CsYbBr₃ (Pm3̄m, cubic) by r²SCAN+rVV10 => mean Bader charge on cesium atoms 0.87 e, mean Bader charge on ytterbium atoms 1.53 e, mean Bader charge on bromine atoms -0.80 e